formula, system, theory, remark, rise of the leaving fragment at t = 53.04 fs [angstrom], rise of the leaving fragment at t = 155.04 fs [angstrom], rise of the leaving fragment at t = 371.03 fs [angstrom], rise of the leaving fragment at t = 572.03 fs [angstrom]
"monoclinic HfO2(-111), starting from the bare surface, with 2 Cl put in place of O at 5.3 per nm²", "recoil ejection of HfCl3 from the surface, 1.694 eV kick of the HfCl3 group as a whole away from the surface along its normal, attached through 3 Hf-Cl bonds, Hf 1.59 Å below the topmost atom, 1.31 nm² cell at 0 K, one trajectory, fragment = kicked atoms with any co-departing ligands, minus dropped ones", r2SCAN molecular dynamics, "may be off, as the trajectory didn't conserve energy well", 0.52, 1.01, 1.50, 2.01